{"formula": "Cs2Ca2PAs", "sg": "P4mm", "xc": "MACE-MPA-0 (machine-learned potential)", "elastic constant C44 [GPa]": 7.71, "Poisson's ratio (Hill average)": 0.293, "longitudinal speed of sound in a polycrystal [km/s]": 3.314, "transverse speed of sound in a polycrystal [km/s]": 1.794, "elastic Debye temperature [K]": 181.9}
{"formula": "Mg3Hg2S4Se", "sg": "I-4m2", "xc": "PET-OMat-S (machine-learned potential)", "elastic constant C44 [GPa]": 24.45, "Poisson's ratio (Hill average)": 0.347, "longitudinal speed of sound in a polycrystal [km/s]": 4.053, "transverse speed of sound in a polycrystal [km/s]": 1.962, "elastic Debye temperature [K]": 223.7}